DFT results

Within PBE+D3(BJ), trigonal ordered Hf0.5Zr0.5S0.5Se1.5 in P3m1 ((0001) biaxial strain, ε = +0.75%) is found to have a strain normal to the (0001) plane of -0.305 %.

trigonal SnSi5C6 in P3m1 ((0001) biaxial strain, ε = +2.25%) was studied in DFT-PBE, where its strain normal to the (0001) plane equals -0.473 %.